Simulation summary

1. RbNaZrS3 (C2/c, monoclinic): r2SCAN+rVV10 electron effective mass along [10−1] 0.88 m0, electron m* at 3° relative to [101] 2.9 m0, m_e*[010] 4.3 m0
2. TeSe2O6 (R3, rhombohedral): r2SCAN+rVV10 ab-plane effective electron mass 0.54 m0, conduction-band effective mass along c 1.2 m0
3. CaLa2HfO6 (R3, rhombohedral): r²SCAN ab-plane effective electron mass 7.8 m0, conduction-band effective mass along c 4.9 m0
4. indium(III) chloride (C2/m, monoclinic): r2SCAN+rVV10 electron m* at 12° relative to [101] 0.53 m0, electron m* at 11° relative to [10−1] 0.57 m0, m_e*[010] 0.59 m0
5. melilite-type Y2Be2SiO7: r²SCAN ab-plane effective electron mass 0.75 m0, conduction-band effective mass along c 0.87 m0
6. Zr4O5N2 (I4cm, tetragonal): r²SCAN ab-plane effective electron mass 0.80 m0, conduction-band effective mass along c 1.0 m0
7. Ba3EuI8 (I4/mmm): r2SCAN+rVV10 ab-plane effective electron mass 0.54 m0, conduction-band effective mass along c 0.57 m0
8. NaBC (P-6m2, hexagonal): r²SCAN ab-plane effective electron mass 0.27 m0, conduction-band effective mass along c 0.90 m0
9. CoPdO3 (R-3, rhombohedral): r2SCAN+U ab-plane effective electron mass 2.7 m0, conduction-band effective mass along c 4.5 m0
10. CaFePoO6 (P-31c): r2SCAN+U ab-plane effective electron mass 2.8 m0, conduction-band effective mass along c 5.6 m0
11. Tl3OBr (P63/mmc, hexagonal): r2SCAN+rVV10 ab-plane effective electron mass 0.20 m0, conduction-band effective mass along c 2.1 m0
12. Rb3NpCl7 (Cm, monoclinic): r2SCAN+rVV10 m_e*[010] 34 m0, electron effective mass at 8° from the normal to the ab plane 35 m0
13. BiCm3O3 (C2/m): r²SCAN m_e*[010] 0.21 m0, electron effective mass at 6° from the normal to the ab plane 0.30 m0, electron effective mass along a direction 6° from [100] 0.51 m0
14. angelellite (Fe4O3(AsO4)2) (P-1, triclinic): r2SCAN+U electron effective mass at 30° from the normal to the ab plane 5.5 m0, electron effective mass along a direction 21° from [100] 26 m0
15. BaSeF (C2/m): r2SCAN+rVV10 electron m* at 21° relative to [101] 1.3 m0, electron m* at 11° relative to [10−1] 2.7 m0, m_e*[010] 4.5 m0
16. CaSn2O2(PO4)2 (Fddd): r²SCAN m_e*[010] 0.43 m0, electron effective mass along the a axis 0.45 m0, conduction-band effective mass along c 0.49 m0